Calculated properties

Compound & Case & Method & Remark & r(Ti-Br) at the TS, bond formed [angstrom] & Ti-Br interatomic distance at the saddle point, shorter of two bonds the reaction breaks [angstrom] & Ti–Br distance at the saddle point, longer of two bonds broken by the reaction [angstrom] & ω_imag at the TS, lower bound on its absolute value [cm^-1] \\
\hline
Ti(0001) with 3.4×10¹⁴ cm⁻² Br adsorbed on the terrace & etch step *TiBr + *Br → TiBr2(g) (the Ti is an adatom, and takes Br from the terrace), in-plane supercell area: 1.19 nm2 & r2SCAN+rVV10 & r2SCAN+rVV10's magnetism here may be an artefact & 2.98 & 2.89 & 4.20 & 33 \\